Calculated properties

Compound, Space group, Case, Theory, Remark, Result
the gas-phase dissociative electron attachment e⁻ + BCl(OMe) → BCl⁻ + OCH3, -, -, CCSD(T)//ωB97X-D3(BJ), not checked against measurements, thermochemical threshold E_th(0 K) 4.15 eV
HfRuP, "P-62m, #189", -, RPBE, not checked against measurements; the lattice has imaginary phonons at 295 K in one or more functionals, squared Drude plasma frequency (ħω_p)² along a 3.64 eV²; squared Drude plasma frequency (ħω_p)² along c 18.9 eV²
"the aqueous cleavage of the Zn-O bond of Zn(OH)(H2O)2-OGa(OH)2(H2O) (a cluster model of an oxide of In, Ga, Zn or Sn, such as IGZO or ITO) by HCl", -, "3 further explicit waters, etchant at 1 mol/L, its parts already together, a path on which the metal first binds the new group", LC-ωPBE-D3(BJ)/SMD//B3LYP-D4, "this method missed its lab check; includes the metal's uptake of water; the metal may hold too few waters; forms with a further bridge, which can be much lower, were left out", "Gibbs free energy of association of the separated reactants into the reactant complex at 25 °C -59.2 kJ/mol; ΔG_TS1 relative to the sum of the isolated reactants (Zn–Cl bond making, T = 25 °C) -45.6 kJ/mol; Gibbs free energy of the intermediate (bond intact, new non-water ligand on the metal) relative to the separated reactants at 25 °C -79.5 kJ/mol; ΔG of TS2 vs. separated reactants (Zn–O cleavage, 25 °C) -51.6 kJ/mol; relative Gibbs energy of the post-reaction complex (25 °C, separated reactants as zero) -71.2 kJ/mol"
amorphous phase of In-Ga-Zn-O with 2:1:2 cation stoichiometry, -, "Zn atom (bonded to 4 O; 3.89 Å from the defect) at an O vacancy holding one H (charge -1; as H on metal; the missing O was bonded to 3 In and 1 Ga; nearest metals Ga at 1.6 Å, In at 2.2 Å, In at 2.4 Å, In at 2.5 Å and Ga at 3.4 Å)", r²SCAN, "not checked against measurements; a learned potential made the glass; it may ionize in a larger cell; metals trap two of the electrons, and in HSE06 such forms are almost never as stable as charge +1; includes a lasting rearrangement of the glass; without the cell's charged background, about 0.2 eV higher per unit of positive charge; with the core hole its sign may differ", initial-state Zn 1s core-level shift (CLS) from the mean Zn binding energy in the defect-free film -0.11 eV; initial-state Zn 1s core-level binding energy shift relative to the same atom in the defect-free structure -0.45 eV
TiAl3, "I4/mmm, #139", "N_i, N2 partial pressure of 1 bar, provided no compound precipitates", r²SCAN, "not checked against measurements; beyond the dilute limit, so only a formal value", common logarithm of the equilibrium N-to-host atom ratio in solid solution at 100 °C 7.5; common logarithm of the equilibrium N-to-host atom ratio in solid solution at 400 °C 2.1; common logarithm of the equilibrium N-to-host atom ratio in solid solution at 800 °C -0.3
Cl on O's site in amorphous InGaZnO4 (cooled at 3 K/ps), -, "at an O site originally bonded to Ga at 1.87 Å, Zn at 2.06 Å, In at 2.12 Å", HSE06 (relaxed in HSE06), a learned potential made the glass; not checked against measurements; one site in one model, "energy change on filling the oxygen vacancy from ½Cl2 (charge 0 before and +1 after, Fermi level at the conduction band edge, negative if favourable) -2.31 eV; energy change on filling the oxygen vacancy from ½Cl2 (charge +2 before and +1 after, Fermi level at the conduction band edge, negative if favourable) -2.55 eV"
tetragonal GeO2, -, "Sb_Ge, [defect] = 1×10²⁰ cm⁻³, q = +1, ignoring scattering from mobile carriers", r²SCAN + T-matrix and Boltzmann transport, this method missed its lab check on dopants that give free carriers; the defect's scattering is probably a little low, lattice thermal conductivity perpendicular to the c axis at 300 K 40.4 W/mK; κ_ph(300 K) along c 64.7 W/mK
gas-phase dissociative electron attachment e⁻ + SiMe(CF3) → SiMe + CF3⁻, -, -, B2GP-PLYP-D3(BJ)//ωB97X-D3(BJ), not checked against measurements, thermochemical threshold E_th(0 K) 1.39 eV
"wurtzite-type AlN with scandium on 33.3% of the cation sites, segregated to every second (0001) plane", -, "monodomain state, Al32Sc16N48 cell at its equilibrium lattice parameters", r²SCAN, -, "e33 piezoelectric coefficient 1.88 C/m2; e31 piezoelectric coefficient -0.60 C/m2; e15 piezoelectric coefficient -0.28 C/m2; effective piezoelectric stress coefficient e31,f of a clamped film -1.59 C/m2"
gaseous GeMe(NMe2)⁺, -, "doublet, cation of: (dimethylamido)(methyl)germanium", ωB97X-D3(BJ), -, Hirshfeld atomic charge of Ge 0.64 e; Hirshfeld charge of the methyl ligand 0.15 e; net charge on the dimethylamino ligand from Hirshfeld population analysis 0.21 e; Hirshfeld atomic spin population of germanium 0.70; Hirshfeld spin population on CH₃ 0.22; Hirshfeld spin population on the dimethylamido ligand 0.08
amorphous Si3N4 with 4.3 NH2 and 4.3 NH per nm², -, "reaction [C7H5O2]* + Ru(tmm)(CO)3 → [C7H5O2]Ru(tmm)(CO)2* + CO (Ru(tmm)(CO)3 = tricarbonyl(trimethylenemethane)ruthenium) at a full inhibitor layer of benzoic acid (bound by PhCOOH + NH2* → C7H5O2* + NH3; 4.3 per nm²), 1.16 nm² cell, gas at 10 Pa", transition-state theory on HSE06-D3(BJ)//r²SCAN+rVV10, "not checked against measurements; from a constrained structure, not a true saddle; its edge-sharing tetrahedra may be unusually reactive; one patch of a glass that a learned potential made; the slab has a lower form; with estimated vibrations", log10 of the forward rate constant from the adsorbed state (s⁻¹) at 250 °C -41.3
BHN(CH3)2* → BN(CH3)2* + H* on Mo(110), -, -, r²SCAN+rVV10//rev-vdW-DF2, not checked against measurements, energy of reaction with all species adsorbed separately -0.11 eV
AuSn, "P6_3/mmc, #194", "slip by 1/3[2-1-10] on the (01-11) plane, glide plane in the 1.30 Å interlayer gap", r²SCAN, not checked against measurements, γ_us (normal and lateral relaxation) 349 mJ/m²; position of the unstable stacking fault as a fraction of the slip vector (normal and lateral relaxation) 0.35
an O vacancy near the interface of amorphous HfO2 on amorphous InGaZnO4, -, "6.5 Å into the amorphous InGaZnO4 from interface 2, at a site bonded to 1 Ga + 1 In + 1 Zn", HISS, one site in one model; a nearby site is lower; a lower state of another sort isn't counted; a lower structure may be missing; the same calculation in HSE06 missed its lab check, "effective correlation energy U (negative for negative-U behavior), charge state +1 -1.12 eV"
cubic BAs, -, "H_i-H_i complex, charge 0, C3v symmetry, atom: the defect's H nearest to As, with 1 As and 1 B as neighbours", r²SCAN, the cell may be too small, "largest eigenvalue of the on-site force-constant matrix (all other atoms held fixed) 16.9 eV/Å²; on-site IFC (intermediate axis, other atoms fixed) 1.54 eV/Å²; on-site force constant along the softest direction (all other atoms fixed) 1.54 eV/Å²; E_ZP(H) − E_ZP(D) in the harmonic approximation 61 meV"
baddeleyite-type HfO2, -, "P_Hf, charge 0, spin 1/2, about C1 symmetry, nucleus: O with 3 Hf at 2.09 to 2.16 Å, 2.65 Å from the atom with the most spin", HSE06, this charge is never the stable one, site-projected net spin of p character (PAW sphere) 0.031 electrons
host O atom near the interface of a-SiO2 on a-InGaZnO4 (model 2), -, "1.8 Å into the amorphous SiO2 from interface 2, total charge +1, reaction: O-H → H on another O, sought towards the channel's middle", r²SCAN + harmonic transition-state theory, one path at one site in one model; only H's modes are counted; no tunnelling; not checked against measurements, deuterium kinetic isotope effect (k_H/k_D) on the forward rate constant at 125 °C 1.5; deuterium kinetic isotope effect (k_H/k_D) on the forward rate constant at 400 °C 1.5
sinoite (Si2N2O), -, "H_i-N_O complex, charge 0, atom: N with 1 H at 1.02 Å and 2 Si at 1.71 Å, part of the defect", r²SCAN, -, QTAIM atomic charge of N in the ground state -1.99 e; Δq_Bader(N) relative to the pristine bulk 0.32 e
amorphous Ga2O3, -, "Ga atom (bonded to 5 O; 2.62 Å from the defect) at interstitial H (charge +1; as a hydroxyl; nearest metals Ga at 2.5 Å, Ga at 2.6 Å, Ga at 2.6 Å, Ga at 3.2 Å and Ga at 3.3 Å)", HSE06 on r²SCAN geometries, such values missed their lab check; a learned potential made the glass, ⁷¹Ga quadrupolar coupling constant C_Q 21.1 MHz
otherwise H-saturated Si(001)(2×1), -, "reaction Si3H8(g) → Si2H5* + SiH3* (dissociative adsorption) at the two atoms of one dimer (bare Si and bare Si), surface supercell of 2.36 nm²", HSE06-D3(BJ)//r²SCAN+rVV10, r2SCAN+rVV10 missed its lab check on barriers; a lower path may exist, forward reaction barrier from the adsorbed state 0.70 eV; transition-state energy relative to the separated reactants -0.19 eV; reverse activation barrier E_a(rev) 2.85 eV; energetic span of the reaction path (largest rise from any state to a later one) 0.70 eV
bare W(110), -, "reaction Mo(C6H6)2 → Mo(C6H6)* + C6H6* at a full inhibitor layer of butanethiol (bound by BuSH → C4H9* + S* + ½ H2; 2.7 per nm²), 1.48 nm² cell, gas at 10 Pa", transition-state theory on r²SCAN+rVV10, "not checked against measurements; from a constrained structure, not a true saddle; the inhibitors move aside, over an unknown barrier; with estimated vibrations", "log₁₀ of the Arrhenius prefactor for the surface reaction starting from the adsorbed state, in s⁻¹, at 250 °C 11.0; log10 of the forward rate constant from the adsorbed state (s⁻¹) at 250 °C -6.7"
sphalerite (ZnS), -, "Vac_S-Cl_S complex, lowest-energy structure on the migration pathway", HSE06, a rival form or path lies close; not checked against measurements, "minimum eigenvalue of the elastic dipole tensor P(q = +1), electron chemical potential at the VBM (positive for a defect that expands the host) -6.8 eV; intermediate principal double-force moment of the defect (elastic dipole, positive = expansive), charge +1, Fermi level at the top of the valence band -2.4 eV; largest principal elastic dipole component, q = +1, Fermi level referenced to and set at the VBM (positive sign for lattice dilation) 0.5 eV"
amorphous In-Ga-Zn oxide (In:Ga:Zn = 1:3:6), -, "Zn atom (bonded to 3 O at 1.83 to 2.01 Å), defect-free, quenched sample 1", r²SCAN with semicore states, such values missed their lab check; a learned potential made the glass, C_Q(⁶⁷Zn) 57.7 MHz
reactant complex of the gas-phase ligand exchange Rh(C2H4)2(acac) + BH3 → RhH(C2H4)2 + BH2OC(CH3)(CHC(CH3)(O)), -, singlet; acac: acetylacetonate, ωB97M-V//ωB97X-D3(BJ), not checked against measurements, enthalpy relative to the separated reactants at 298 K -72.0 kJ/mol
AlN(0001) with three NH2 and one NH3 per four surface Al atoms, -, "reaction N-H* + SiMe3(NMe2) → N-SiMe3* + HNMe2 (SiMe3(NMe2) = (dimethylamino)trimethylsilane), 1.00 nm² supercell, gas pressure 10 Pa", transition-state theory on r²SCAN+rVV10, not checked against measurements; the polar slab has an unscreened field, Arrhenius activation energy for desorption of the gaseous product at 250 °C 0.35 eV; log10 of the prefactor of desorption of the gaseous product in s⁻¹ at 250 °C 15.7; decadic logarithm of the rate constant for release of the gaseous product from the surface in s⁻¹ at 250 °C 12.3
wurtzite ZnO co-doped with Na (4.17% of cation sites) and Y (4.17% of cation sites), -, "cell and ions relaxed to zero stress, single Zn44Na2Y2O48 SQS cell", r²SCAN+rVV10, -, "average Born effective charge of Zn perpendicular to the c axis 2.07 e; average Born effective charge of Zn, ∥ c 2.11 e; average Born effective charge of Na perpendicular to the c axis 1.02 e; average Born effective charge of Na, ∥ c 1.05 e; average Born effective charge of Y perpendicular to the c axis 3.38 e; average Born effective charge of Y, ∥ c 3.58 e"
aqueous C3H7NO2, -, "singlet, protonated at amine N; ligand, in any protonation state: β-alaninate", B3LYP-D4/C-PCM with 12 explicit outer waters, -, "average hydrogen-bond number ⟨N_HB⟩ (donor: solute, acceptor: outer waters) 1.7; mean H-bond count with outer waters (solute as acceptor) 4.7"
a Si vacancy near the interface of SiO2 on Si(001) (model 3), -, "4.8 Å into the Si from interface 2, at a site bonded to 4 Si, Fermi level at the VBM of Si, against Si", HSE06, one site in one model; not converged with the cell's size; not checked against measurements, E^f (q = +2) 3.56 eV
"bare CoSi2(111), ending in a Si-Co-Si trilayer", -, "surface Co atom (bonded to 7 Si, and to O of the adsorbate; 0.7 Å below the adsorbate-free surface's top heavy atom) beside intact adsorbed HCHO, coverage 0.91 per nm²", r²SCAN ΔSCF on r²SCAN+rVV10 geometries, "its lab check passed, but had no case like this; its calibration, in a metal, may not carry over", "E_B(Co 2p3/2) (E_F = 0, calibrated to one experimental line) 778.15 eV"
GaF3(01-12) at its fivefold site, -, "ligand transfer F* + Al(CH3)3 → CH3* + AlF(CH3)2, which hands CH3 to a top Ga atom (originally bonded to 5 F), 2.01 nm² cell", ωB97M-V//r²SCAN+rVV10, not checked against measurements, "overall reaction energy, separated reactants to separated products -0.59 eV; energy change from the separated reactants to the products as adsorbed, desorption not included -2.51 eV; E_des of the gaseous product 1.92 eV"
TaC, "Fm-3m, #225", "C lattice sites left vacant at random, concentration 12% on the carbon sublattice, 5.8 per 100 sites overall", r²SCAN on PBEsol geometries, -, DOS at E_F 0.30 states/(eV atom)
gaseous PbCl4, -, name: lead tetrachloride, ωB97M-V//ωB97X-D3(BJ), not checked against measurements, vertical ionization potential 12.05 eV; adiabatic ionisation energy 11.07 eV; E(neutral) − E(anion) with both at the neutral equilibrium geometry 2.75 eV; AEA 3.70 eV; negative-ion vertical detachment energy 4.41 eV